Simulation summary

crystal & space group & case & method & remark & surface formation energy [J m⁻²] & experimental value \\
\hline
(010) monoclinic Al$_2$PSb surface & Cm & 10.4 Å thick film & PET-MAD-S 1.6 (machine-learned potential) & - & 0.71 & - \\
(110) cubic double perovskite Ba$_2$NbO$_6$Y surface & - & 8.9 Å thick film & PW91 & doubtful: it includes the strain energy of another functional's geometry & 1.37 & - \\
Tl2ClBr & R-3m & (11-20) surface, 6.8 Å film & DFT (LDA) & doubtful: it includes the strain energy of another functional's geometry & 0.30 & - \\
(11-20) wurtzite GaSb surface & P6$_3$mc & 4.4 Å thick film & revPBE & doubtful: it includes the strain energy of another functional's geometry & 0.26 & - \\
(010) orthorhombic HfSi$_2$Ti surface & Pmn2$_1$ & 19.9 Å thick film & DFT (PBE) & doubtful: it includes the strain energy of another functional's geometry & 2.61 & - \\
(001) B1 MnO surface & - & 13.0 Å thick film & rigid-ion Morse (force field) & not the ground state & 0.96 & - \\
(11-20) trigonal AsGaInN surface & P3m1 & 5.6 Å thick film & PET-OMat-S (machine-learned potential) & - & 0.56 & - \\
(110) orthorhombic Bi$_2$La surface & Cmce & 4.6 Å thick film & vdW-DF-cx & doubtful: it includes the strain energy of another functional's geometry & 0.65 & - \\
(100) tetragonal AsBaFe$_2$P surface & I4mm & 7.7 Å thick film & PET-OMat-S (machine-learned potential) & - & 1.08 & - \\
(110) tetragonal Ag$_2$Li$_3$ surface & P4/mmm & 6.7 Å thick film & DFT (r2SCAN) & doubtful: it includes the strain energy of another functional's geometry & 0.67 & - \\
(100) tetragonal Co$_2$Sb surface & P4/nmm & 5.6 Å thick film & DFT (PBEsol) & - & 1.54 & - \\
CoFe & Cmmm & (100) surface, 8.5 Å film & DFT (PBE) & - & 2.55 & - \\
CuPt-ordered InGaAs2 & R3m & (11-20) surface, 6.2 Å film & DFT (PBEsol) & - & 0.61 & - \\
Pt & Fm-3m & (001) surface, 9.9 Å film & EAM (force field) & - & 2.18 & Pt (Fm-3m): mean surface energy 2.28 J/m² (polycrystal) \\
(11-20) trigonal Al$_2$InP$_3$ surface & P3m1 & 7.9 Å thick film & DFT (PBEsol) & - & 0.82 & - \\
(001) monoclinic Cu$_3$Ni$_2$ surface & C2/m & 5.3 Å thick film & MACE-MPA-0 (machine-learned potential) & - & 2.23 & - \\
(001) orthorhombic Ni$_3$Pd$_2$ surface & Immm & 13.5 Å thick film & DFT (PBEsol) & doubtful: it includes the strain energy of another functional's geometry & 2.10 & - \\
(110) cubic HfW surface & Pm-3m & 7.0 Å thick film & DFT (PBEsol) & - & 2.39 & - \\
Zr2CN & P4/mmm & (110) surface, 6.9 Å film & DFT (PBEsol) & - & 1.68 & - \\
(11-20) hexagonal AgAl surface & P-6m2 & 7.3 Å thick film & DFT (PBE) & doubtful: it includes the strain energy of another functional's geometry & 0.80 & - \\
(001) epsilon-FeSi-type NiSi surface & - & 6.7 Å thick film & DFT (PBE) & doubtful: it includes the strain energy of another functional's geometry & 0.81 & - \\
(110) cubic AlGaNi$_2$ surface & Fm-3m & 8.1 Å thick film & DFT (r2SCAN) & - & 1.52 & - \\
Hg2SeTe & P3m1 & (11-20) surface, 8.8 Å film & DFT (r2SCAN) & doubtful: it includes the strain energy of another functional's geometry & 0.09 & - \\
rock-salt SrTe & Fm-3m & (110) surface, 9.5 Å film & MACE-MPA-0 (machine-learned potential) & - & 0.58 & - \\